{"formula": "CdNiPuO6", "sg": "C2/c", "xc": "r2SCAN+U", "m_e* (DOS) [m_0]": 8.7, "effective DOS N_c (T = 300 K) [per cm³]": 6.4e+20, "energy of the next same-spin conduction band above the lowest conduction band [eV]": 0.51, "effective mass (holes) [m_0]": 6.5, "hole density-of-states effective mass [m_0]": 9.8, "N_v at 300 K [per cm³]": 7.7e+20}
{"formula": "ordered Rb₀.₅K₂.₅OCl", "sg": "No. 38", "xc": "r2SCAN with spin–orbit coupling", "spin-splitting energy ΔE (VB) [meV]": 0.00, "conduction band spin-splitting energy [meV]": 0.00}
{"formula": "Ca₂ZnIn", "sg": "No. 123", "xc": "r²SCAN", "spectral width of the indefinite-permittivity range [eV]": 0.00, "⟨ε_2^inter⟩ (800–2500 nm)": 22}
{"formula": "Sc₄GaGeO", "sg": "No. 63", "xc": "r²SCAN", "net magnetic moment μ [μ_B/atom]": 0.13}
{"formula": "Sc₂Rh₃Ir₃B₄", "sg": "No. 10", "xc": "r²SCAN", "absolute local spin moment on Sc including SOC [μB]": 0.25}
{"formula": "CuCrHfS4", "sg": "P2/m", "xc": "r²SCAN", "calculated minimum direct band gap [eV]": 0.49, "bandgap calculated with spin–orbit coupling (SOC) [eV]": 0.49}
{"formula": "Sc₂Co₂Ge₂C", "sg": "No. 12", "xc": "r²SCAN", "average Sc Bader charge [e]": 1.62, "average Co Bader charge [e]": -0.13, "average Ge Bader charge [e]": -0.79, "average C Bader charge [e]": -1.39}
{"formula": "Nb2GeSiSb2", "sg": "P-4m2", "xc": "r²SCAN", "⟨ε_2^inter⟩ (800–2500 nm)": 13}